Calculated properties

compound, symmetry, theory, result
Y₃LuGa₃B, Cm, MACE-MPA-0 (machine-learned potential), Hill shear modulus 34.55 GPa; Young's modulus E in the Hill approximation 87.21 GPa; frequency of the highest optical mode at Γ in the computed cell 334.8 cm⁻¹; Hill-averaged Poisson ratio 0.262; longitudinal sound velocity vl (polycrystalline) 4.147 km s⁻¹; transverse sound velocity vt of the polycrystalline aggregate 2.354 km s⁻¹
Ga₂AlBAs₄, P4̄2m, PET-OMat-S (machine-learned potential), Hill shear modulus 46.49 GPa; Young's modulus E in the Hill approximation 115.2 GPa; C11 121.5 GPa; C12 50.13 GPa; C13 50.84 GPa; C33 115.2 GPa
Zn4S2SeTe, C2/m, PET-OMat-S (machine-learned potential), Hill shear modulus 23.80 GPa; Young's modulus E in the Hill approximation 62.79 GPa; Hill-averaged Poisson ratio 0.319; longitudinal sound velocity vl (polycrystalline) 3.962 km s⁻¹; transverse sound velocity vt of the polycrystalline aggregate 2.042 km s⁻¹; ΘD (elastic) 253.5 K
GaSc₂Al₃N₆, P3m1, PET-OMAD-S (machine-learned potential), Hill shear modulus 160.0 GPa; Young's modulus E in the Hill approximation 387.9 GPa; C11 471.9 GPa; C12 119.6 GPa; C13 77.08 GPa; C33 530.5 GPa
Na2YBiTe4, P2/m, PBEsol, Hill shear modulus 17.84 GPa; Young's modulus E in the Hill approximation 44.85 GPa; frequency of the highest optical mode at Γ in the computed cell 171.2 cm⁻¹; Hill-averaged Poisson ratio 0.257; longitudinal sound velocity vl (polycrystalline) 3.109 km s⁻¹; transverse sound velocity vt of the polycrystalline aggregate 1.778 km s⁻¹
Nb₃CN₂, Ima2, SevenNet-0 (machine-learned potential), Hill shear modulus 75.64 GPa; Young's modulus E in the Hill approximation 205.8 GPa; Hill-averaged Poisson ratio 0.361; longitudinal sound velocity vl (polycrystalline) 6.876 km s⁻¹; transverse sound velocity vt of the polycrystalline aggregate 3.210 km s⁻¹; ΘD (elastic) 469.8 K
Lu2RuAgC, P4/mmm, SevenNet-0 (machine-learned potential), Hill shear modulus 23.21 GPa; Young's modulus E in the Hill approximation 65.23 GPa; C11 180.3 GPa; C12 50.16 GPa; C13 86.32 GPa; C33 257.7 GPa
HfZr₂RuN₄, I4/mmm, PET-OMat-S (machine-learned potential), Hill shear modulus 104.6 GPa; Young's modulus E in the Hill approximation 274.5 GPa; C11 443.4 GPa; C12 126.9 GPa; C13 146.6 GPa; C33 463.6 GPa
ZrTiTa4Mo6, C2/m, PET-OMat-S (machine-learned potential), Hill shear modulus 39.61 GPa; Young's modulus E in the Hill approximation 111.3 GPa; Hill-averaged Poisson ratio 0.406; longitudinal sound velocity vl (polycrystalline) 4.607 km s⁻¹; transverse sound velocity vt of the polycrystalline aggregate 1.836 km s⁻¹; ΘD (elastic) 241.1 K
CoAl₂, Cmcm, PET-OMat-S (machine-learned potential), Hill shear modulus 66.77 GPa; Young's modulus E in the Hill approximation 171.9 GPa; Hill-averaged Poisson ratio 0.287; longitudinal sound velocity vl (polycrystalline) 6.820 km s⁻¹; transverse sound velocity vt of the polycrystalline aggregate 3.726 km s⁻¹; ΘD (elastic) 526.2 K
orthorhombic CaH₂, -, r2SCAN, Hill shear modulus 35.33 GPa; Young's modulus E in the Hill approximation 85.48 GPa; Hill-averaged Poisson ratio 0.210; longitudinal sound velocity vl (polycrystalline) 6.992 km s⁻¹; transverse sound velocity vt of the polycrystalline aggregate 4.237 km s⁻¹
Mg₂CdIr₉, Imm2, MACE-MPA-0 (machine-learned potential), Hill shear modulus 94.00 GPa; Young's modulus E in the Hill approximation 249.2 GPa; frequency of the highest optical mode at Γ in the computed cell 325.7 cm⁻¹; enthalpy of mixing ΔH_mix from the Imm2 end members MgIr₃ and CdIr₃ -1.629 meV atom⁻¹; Hill-averaged Poisson ratio 0.326; longitudinal sound velocity vl (polycrystalline) 4.555 km s⁻¹
CsRbV₂N₄, F4̄3m, PBEsol, Hill shear modulus 40.74 GPa; Young's modulus E in the Hill approximation 109.0 GPa; frequency of the highest optical mode at Γ in the computed cell 1055 cm⁻¹; enthalpy of mixing ΔH_mix from the I4̄2d end members RbVN₂ and CsVN₂ 1.938 meV atom⁻¹; Hill-averaged Poisson ratio 0.338; longitudinal sound velocity vl (polycrystalline) 6.116 km s⁻¹
Li₂MgSnS₄, P2/m, PET-OMat-S (machine-learned potential), Hill shear modulus 31.98 GPa; Young's modulus E in the Hill approximation 78.67 GPa; Hill-averaged Poisson ratio 0.230; longitudinal sound velocity vl (polycrystalline) 5.315 km s⁻¹; transverse sound velocity vt of the polycrystalline aggregate 3.147 km s⁻¹; ΘD (elastic) 393.6 K
VIrGe, F4̄3m, PET-OMat-S (machine-learned potential), Hill shear modulus 55.06 GPa; Young's modulus E in the Hill approximation 150.8 GPa; C11 244.0 GPa; C12 166.5 GPa; C44 69.72 GPa; Hill-averaged Poisson ratio 0.369
In4AlN2Sb3, R3m, SevenNet-l3i5 (machine-learned potential), Hill shear modulus 10.94 GPa; Young's modulus E in the Hill approximation 30.51 GPa; C11 56.11 GPa; C12 41.25 GPa; C13 39.51 GPa; C33 91.84 GPa